Q: What does r2SCAN meta-GGA give for SrLaMgTaO6 (No. 7)?
A: The bulk modulus B_0 is 149 GPa.